| crystal | system | functional | remark | result |
|---|---|---|---|---|
| a-Si3N4 surface model with 4.3 NH2 sites and 4.3 NH sites per nm² | etch step (*N)3SiF + HF(g) → (*N)2SiF2 + *NH (HF breaking the Si-N back bond), site: Si, initial bonds: F 1.60 Å, N 1.73 Å, N 1.76 Å, N 1.78 Å, bond broken: 1.78 Å, cell area: 1.16 nm² | rev-vdW-DF2//r²SCAN+rVV10 | r2SCAN+rVV10 missed its lab check on barriers; its edge-sharing tetrahedra may be unusually reactive; one patch of a glass that a learned potential made; one site of one small amorphous model; the surface is metastable, as it has a lower form | forward barrier from the adsorbed state 1.15 eV; E_TS (relative to separated reactants) 0.41 eV; reverse barrier height 2.24 eV |
| geminal-silanol-terminated α-quartz SiO2(0001) (9.7 OH nm⁻²) | etch step (*O)SiF3 + NH3(g) → *OH + SiF3(NH2)(g) (NH3 breaking the last Si-O back bond; once the site has reacted with 1 HF), computational cell spanning 1.44 nm² in the surface plane | HSE06-D3(BJ)//r²SCAN+rVV10 | r2SCAN+rVV10 missed its lab check on barriers; a higher saddle may lie on the way | forward barrier from the adsorbed state 1.35 eV; E_TS (relative to separated reactants) 0.59 eV; activation energy E_a of the reverse reaction from an intermediate 0.66 eV |
| (2×1)-reconstructed Ge(100) surface with each dimer atom capped by a single H | etch step (*Ge)2(*GeH)GeH + HCl(g) → (*Ge)2GeHCl + *GeH2 (HCl breaking the Ge-Ge dimer bond), computational cell spanning 1.28 nm² in the surface plane | r²SCAN+rVV10 | this method missed its lab check on barriers; a lower path may exist | forward barrier from the adsorbed state 1.36 eV; E_TS (relative to separated reactants) 1.20 eV; reverse barrier height 1.76 eV; overall energy barrier (largest rise from any state to a later one) 1.36 eV |
| clean Si(001)-2×1, with one Ga atom just under the site | reaction BH3(g) → BH2* + H* (dissociative adsorption) at the two atoms of one dimer (bare Si and bare Si), 2.36 nm² cell | HSE06-D3(BJ)//r²SCAN+rVV10 | r2SCAN+rVV10 missed its lab check on barriers | E_a (relative to the adsorbed state) 0.12 eV; TS energy vs. separated reactants -2.04 eV; activation energy of the reverse reaction 0.01 eV |
| H/Si(110) surface, H-covered everywhere but the reaction site | reaction NH3(g) → NH2* + H* (dissociative adsorption) at two bonded surface atoms (bare Si and bare Si), cell cross-section 1.25 nm² parallel to the surface | HSE06-D3(BJ)//r²SCAN+rVV10 with a CCSD(T) cluster correction | r2SCAN+rVV10 missed its lab check on barriers | E_a (relative to the adsorbed state) 1.22 eV; TS energy vs. separated reactants -0.30 eV; activation energy of the reverse reaction 2.17 eV |
| bare Ru(0001) | reaction tBuCOOH → O2CtBu* + H* (by O-H scission; tBuCOOH = pivalic acid), 1.01 nm² cell | RPBE//r²SCAN+rVV10 | r2SCAN+rVV10 missed its lab check on barriers | activation energy E_a referenced to the adsorbed state 0.58 eV; apparent activation energy relative to the separated reactants 0.44 eV |
| Si0.5Ge0.5(100)-2×1 with one F saturating the dangling bond of each dimer atom | etch step (*Si)2SiF2 + HF(g) → (*Si)SiF3 + *SiH (HF breaking the Si-Si back bond; once the site has reacted with 1 F2), reactant geometry at Si: r(Si–F) = 1.59, 1.59 Å and r(Si–Si) = 2.33, 2.34 Å, scissile bond 2.34 Å, A_cell = 1.22 nm² | r²SCAN+rVV10 | this method missed its lab check on barriers; one random arrangement of the alloy | forward barrier from the adsorbed state 1.50 eV; E_TS (relative to separated reactants) 0.96 eV; reverse barrier height 2.27 eV |
| a-Al2O3 slab with 7.2 surface OH per nm² | reaction O-H* + GeH4 → O-GeH3* + H2, cell footprint 1.11 nm² | rev-vdW-DF2//r²SCAN+rVV10 | r2SCAN+rVV10 missed its lab check on barriers; a higher saddle may lie on the way; a lower path may exist; includes a surface proton's move; one patch of a glass that a learned potential made; other bonds change too; the slab has a lower form | activation energy E_a referenced to the adsorbed state 1.63 eV |
| MgSiO3 glass | reaction Mg-O + H2O → Mg-OH + H-O of one molecule with one Mg-O bond, one representative bond of length 1.99 Å between the attacked Mg (bound to 5 O) and the departing O (bound to 1 Si and 2 Mg, at 121° and 145° to the bond) | rev-vdW-DF2 on r²SCAN+rVV10 geometries | barely checked against measurements; a learned potential made the glass; other bonds change too; probably about 0.2 eV too low, to judge by coupled cluster on molecules; the search is unsure in glasses with a metal; includes the molecule's move from another atom, where it may react more easily; the attacked bond doesn't fully break; the product is barely a minimum | E_TS − E(lowest state of the molecule beside the bond) 0.88 eV |
| otherwise hydrogen-covered (000-1) face of 4H-SiC | reaction H(g) + CH3* → CH4(g) (abstraction by a radical) at a surface C atom, an adjacent C capped with H, A_cell = 0.98 nm² | RPBE//r²SCAN+rVV10 | r2SCAN+rVV10 missed its lab check on barriers | forward barrier from the adsorbed state 0.96 eV; energy of the transition state with respect to the infinitely separated reactants 0.99 eV; backward activation energy from the adsorbed product complex 2.36 eV; effective activation barrier E_eff (maximum height of any state above any preceding state, desorption included) 0.99 eV |
| native copper oxide modeled as Cu2O(100) with 5.6 bridging OH nm⁻² | reaction CoCp(CO)2 → C7H4CoO2* + H* (by C-H scission; CoCp(CO)2 = dicarbonyl(cyclopentadienyl)cobalt), cell footprint 1.43 nm² | HSE06-D3(BJ)//r²SCAN+rVV10 | r2SCAN+rVV10 missed its lab check on barriers | activation energy E_a referenced to the adsorbed state 1.39 eV; apparent activation energy relative to the separated reactants 0.53 eV |
| clean Si0.25Ge0.75(001)-(2×1) with a_in-plane = a_Si (ε = −3.0%) | reaction SiH2Cl2(g) → SiHCl2* + H* (dissociative adsorption) at the two atoms of one dimer (bare Si and bare Si), cell cross-section 2.36 nm² parallel to the surface | rev-vdW-DF2//r²SCAN+rVV10 | r2SCAN+rVV10 missed its lab check on barriers; one random arrangement of the alloy | E_a (relative to the adsorbed state) 0.25 eV; TS energy vs. separated reactants -0.08 eV; activation energy of the reverse reaction 1.97 eV; overall energy barrier (largest rise from any state to a later one) 0.25 eV |